DFT results

Q: What does rev-vdW-DF2 give for the reaction Me-amd* + NH3* → HMe-amd* + NH2* on Ni(111) (HMe-amd: N,N'-dimethylacetamidine, Me-amd: N,N'-dimethylacetamidinate)?
A: The dTS(N-H), breaking bond is 1.45 Å, the d(N–H) at the transition state for the incipient bond is 1.19 Å, the abs(ν_imag) at the TS, rigid slab is 653 cm^-1, the net Bader charge of the adsorbate at the transition state is -0.63 e and the ZPE difference between transition state and initial state is -0.14 eV.

Q: What does rev-vdW-DF2 give for the reaction Ta((CH3)3CN)(N(CH3)2)3(NH2)* → Ta((CH3)3CN)(N(CH3)2)3(NH)* + H* on N-terminated ε-TaN(10-11)?
A: The dTS(N-H), breaking bond is 1.35 Å, the abs(ν_imag) at the TS, rigid slab is 1313 cm^-1, the net Bader charge of the adsorbate at the transition state is -1.11 e and the ZPE difference between transition state and initial state is -0.19 eV.

Q: What does rev-vdW-DF2 give for the reaction NH2NH* → NH2N* + H* on Ru(0001)?
A: The dTS(N-H), breaking bond is 1.47 Å, the abs(ν_imag) at the TS, rigid slab is 1251 cm^-1, the net Bader charge of the adsorbate at the transition state is -0.38 e and the ZPE difference between transition state and initial state is -0.21 eV.

Q: What does rev-vdW-DF2 give for the reaction NH* + O* → OH* + N* on Sc/Si-terminated ScSi(010) (axes c < a < b)?
A: The dTS(N-H), breaking bond is 1.35 Å, the d(H–O) at the transition state for the incipient bond is 1.22 Å, the abs(ν_imag) at the TS, rigid slab is 1373 cm^-1, the net Bader charge of the adsorbate at the transition state is -2.59 e and the ZPE difference between transition state and initial state is -0.11 eV.

Task: estimate the rev-vdW-DF2 result for adsorbed NH₂ + adsorbed O → adsorbed NH + adsorbed OH on Al-terminated Al₃Ta(110).
Answer: dTS(N-H), breaking bond 1.52 Å, d(H–O) at the transition state for the incipient bond 1.14 Å, abs(ν_imag) at the TS, rigid slab 648 cm^-1, net Bader charge of the adsorbate at the transition state -2.55 e and ZPE difference between transition state and initial state -0.15 eV

Q: What does rev-vdW-DF2 give for the reaction Mo((CH3)3CN)2(NH2)* → Mo((CH3)3CNH)((CH3)3CN)(NH)* on Mo/N-terminated β-Mo2N(001) (remark: the program warned about an electronic state)?
A: The dTS(N-H), breaking bond is 1.32 Å, the d(N–H) at the transition state for the incipient bond is 1.33 Å, the abs(ν_imag) at the TS, rigid slab is 1685 cm^-1, the net Bader charge of the adsorbate at the transition state is -1.09 e and the ZPE difference between transition state and initial state is -0.17 eV.

Task: estimate the rev-vdW-DF2 result for cleavage of hydrogen from surface-bound CH₂NH, with CH₂N and H both staying adsorbed, on TaSi₂(101̄2) terminated by silicon (remark: the surface itself rearranges).
Answer: dTS(N-H), breaking bond 1.46 Å, abs(ν_imag) at the TS, rigid slab 1334 cm^-1, net Bader charge of the adsorbate at the transition state -1.36 e and ZPE difference between transition state and initial state -0.19 eV

Task: estimate the rev-vdW-DF2 result for the splitting of surface-bound NH₃ into surface-bound NH₂ and H on the rhodium (111) surface already carrying 1.3 cyclopentadienyl ligands per square nanometer (periodic surface cell of 1.57 square nanometres).
Answer: dTS(N-H), breaking bond 1.66 Å, abs(ν_imag) at the TS, rigid slab 902 cm^-1, net Bader charge of the adsorbate at the transition state -0.20 e and ZPE difference between transition state and initial state -0.27 eV

Task: estimate the rev-vdW-DF2 result for formation of NH* and OH* from NH₂* and O* on Al-terminated γ-TiAl(110) (remark: the saddle has no imaginary mode on a rigid slab).
Answer: dTS(N-H), breaking bond 1.55 Å, d(H–O) at the transition state for the incipient bond 1.06 Å, net Bader charge of the adsorbate at the transition state -2.44 e and ZPE difference between transition state and initial state -0.10 eV

Task: estimate the rev-vdW-DF2 result for the elementary step CNH₂* + * → CNH* + H* on Ir(111).
Answer: dTS(N-H), breaking bond 1.42 Å, abs(ν_imag) at the TS, rigid slab 1482 cm^-1, net Bader charge of the adsorbate at the transition state -0.25 e and ZPE difference between transition state and initial state -0.18 eV

Task: estimate the rev-vdW-DF2 result for the elementary step CH₃C(CH₂)NH₂* → CH₃C(CH₂)NH* + H* at the Ni/Si-terminated (111) surface of NiSi.
Answer: dTS(N-H), breaking bond 1.50 Å, abs(ν_imag) at the TS, rigid slab 1127 cm^-1, net Bader charge of the adsorbate at the transition state -1.66 e and ZPE difference between transition state and initial state -0.23 eV

Q: What does rev-vdW-DF2 give for cleavage of hydrogen from surface-bound CH₃NH, with CH₃N and H both staying adsorbed, on NiSi₂(111) terminated by silicon?
A: The dTS(N-H), breaking bond is 1.59 Å, the abs(ν_imag) at the TS, rigid slab is 1150 cm^-1, the net Bader charge of the adsorbate at the transition state is -1.23 e and the ZPE difference between transition state and initial state is -0.17 eV.

Task: estimate the rev-vdW-DF2 result for the reaction CH2NH* → CH2N* + H* on Al/Ni-terminated NiAl(110).
Answer: dTS(N-H), breaking bond 1.49 Å, abs(ν_imag) at the TS, rigid slab 1056 cm^-1, net Bader charge of the adsorbate at the transition state -0.86 e and ZPE difference between transition state and initial state -0.18 eV

Task: estimate the rev-vdW-DF2 result for the reaction Ti(N(CH3)2)2(NH)Cl2* → Ti(N(CH3)2)2(HCl)NCl* on N/Ti-terminated TiN(100).
Answer: dTS(N-H), breaking bond 3.69 Å, d(Cl–H) at the transition state for the incipient bond 1.30 Å, abs(ν_imag) at the TS, rigid slab 190 cm^-1, net Bader charge of the adsorbate at the transition state -1.21 e and ZPE difference between transition state and initial state -0.10 eV

Task: estimate the rev-vdW-DF2 result for the elementary step (CH₃)₂NNH₂* → CH₃N(CH₃)NH* + H* at the Hf/N-terminated (100) surface of HfN (remark: the program warned about an electronic state; the barrier may be too low, as DFT didn't follow the whole path).
Answer: dTS(N-H), breaking bond 1.39 Å, abs(ν_imag) at the TS, rigid slab 942 cm^-1, net Bader charge of the adsorbate at the transition state -0.23 e and ZPE difference between transition state and initial state -0.16 eV

Task: estimate the rev-vdW-DF2 result for HN(CH₃)₂_ad → N(CH₃)₂_ad + H_ad on δ-Ni₂Si (100) (Ni-terminated, axes b < a < c).
Answer: dTS(N-H), breaking bond 1.46 Å, abs(ν_imag) at the TS, rigid slab 1029 cm^-1, net Bader charge of the adsorbate at the transition state -0.32 e and ZPE difference between transition state and initial state -0.19 eV

Q: What does rev-vdW-DF2 give for the reaction NH3* + Cl* → NH2* + HCl* on Co/Si-terminated CoSi(100)?
A: The dTS(N-H), breaking bond is 1.85 Å, the d(H–Cl) at the transition state for the incipient bond is 1.35 Å, the abs(ν_imag) at the TS, rigid slab is 205 cm^-1, the net Bader charge of the adsorbate at the transition state is -0.65 e and the ZPE difference between transition state and initial state is -0.15 eV.

Q: What does rev-vdW-DF2 give for cleavage of hydrogen from surface-bound HN(CH₃)₂, with N(CH₃)₂ and H both staying adsorbed, on CoSi₂(111) terminated by silicon?
A: The dTS(N-H), breaking bond is 1.55 Å, the abs(ν_imag) at the TS, rigid slab is 921 cm^-1, the net Bader charge of the adsorbate at the transition state is -0.46 e and the ZPE difference between transition state and initial state is -0.26 eV.

Q: What does rev-vdW-DF2 give for the conversion of adsorbed NH₂ and adsorbed oxygen into adsorbed NH and adsorbed OH on Al/Rh-terminated RhAl(110)?
A: The dTS(N-H), breaking bond is 1.33 Å, the d(H–O) at the transition state for the incipient bond is 1.20 Å, the abs(ν_imag) at the TS, rigid slab is 1220 cm^-1, the net Bader charge of the adsorbate at the transition state is -1.82 e and the ZPE difference between transition state and initial state is -0.14 eV.

Task: estimate the rev-vdW-DF2 result for the reaction HMe-amd* → Me-amd* + H* on Si-terminated IrSi(011) (axes b < a < c) (HMe-amd: N,N'-dimethylacetamidine, Me-amd: N,N'-dimethylacetamidinate).
Answer: dTS(N-H), breaking bond 1.67 Å, abs(ν_imag) at the TS, rigid slab 205 cm^-1, net Bader charge of the adsorbate at the transition state -0.51 e and ZPE difference between transition state and initial state -0.20 eV

Q: What does rev-vdW-DF2 give for the reaction HN(CH3)2* → N(CH3)2* + H* on Si-terminated tetragonal MoSi2(112)?
A: The dTS(N-H), breaking bond is 1.53 Å, the abs(ν_imag) at the TS, rigid slab is 1054 cm^-1, the net Bader charge of the adsorbate at the transition state is -0.64 e and the ZPE difference between transition state and initial state is -0.23 eV.

Q: What does rev-vdW-DF2 give for the elementary step CHNH₂* + * → CHNH* + H* on Mo(111)?
A: The dTS(N-H), breaking bond is 1.47 Å, the abs(ν_imag) at the TS, rigid slab is 1321 cm^-1, the net Bader charge of the adsorbate at the transition state is -0.96 e and the ZPE difference between transition state and initial state is -0.25 eV.

Task: estimate the rev-vdW-DF2 result for loss of one H atom from adsorbed CH₂NH₂ to the surface, forming CH₂NH* and H*, on Si-terminated TiSi₂ (C54) (111).
Answer: dTS(N-H), breaking bond 1.40 Å, abs(ν_imag) at the TS, rigid slab 1202 cm^-1, net Bader charge of the adsorbate at the transition state -1.15 e and ZPE difference between transition state and initial state -0.18 eV

Q: What does rev-vdW-DF2 give for the reaction CH3NH* → CH3N* + H* on Al/Co-terminated CoAl(110)?
A: The dTS(N-H), breaking bond is 1.39 Å, the abs(ν_imag) at the TS, rigid slab is 950 cm^-1, the net Bader charge of the adsorbate at the transition state is -0.85 e and the ZPE difference between transition state and initial state is -0.16 eV.